Computed values

CeYS2F2 (P4mm, no. 99) / r²SCAN / R(450 nm): 21 % / R(550 nm): 19 % / R(633 nm): 18 % / R(650 nm): 18 %